DFT results

With HSE, we obtain for Ba2FeIr3O12 in R-3m a theoretical band gap of 0.4 eV.

With HSE, we obtain for BiCeO6Sr2 in P21/c a theoretical band gap of 0.0 eV.

With r²SCAN+rVV10, we obtain for Bi3Se4 in C2/m a theoretical band gap of 0.0 eV.

Calculations on C10H22Br2N2 in C2/c with HSE yield a theoretical band gap of 6.2 eV.

Calculations on BaHfZn4 in P6/mmm with r²SCAN yield a theoretical band gap of 0.0 eV.

With GW (G0W0 from r²SCAN), we obtain for BiGa3(BO3)4 in R32 a theoretical band gap of 6.3 eV.

With HSE, we obtain for BrCaHS in P63mc a theoretical band gap of 5.3 eV.

Calculations on BiF6HgRb in P312 with HSE yield a theoretical band gap of 4.9 eV.